First-principles data

According to rev-vdW-DF2, Bi5Sb3S12 (Pm) has an energy of mixing from Sb2S3 and Bi2S3 in the Pnma structure of 3.701 meV/atom.